Simulation summary

a single Ag adatom on Ta(110)
functional: r2SCAN+rVV10
d_TS(ad–Ta), shortest, lowest-barrier hop: 2.71 Å
adatom height at the transition state of the easiest hop, relative to the clean surface's outermost atom: 2.24 Å
Bader charge at the saddle point of the lowest-barrier hop: -0.37 e
magnitude of the adatom's Hirshfeld spin moment at the transition state of the lowest-barrier hop: 0.00 Bohr magnetons

isolated W adatom on clean Ta-terminated θ-TaN(0001)
functional: rev-vdW-DF2
shortest adatom–Ta bond length at the global-minimum site: 2.57 Å
height above the topmost atom of the clean surface at the most stable adsorption site: 1.90 Å
q_Bader at the most stable adsorption site: -0.58 e
magnitude of the adatom's Hirshfeld magnetic moment (spin only) at the lowest-energy site: 0.00 Bohr magnetons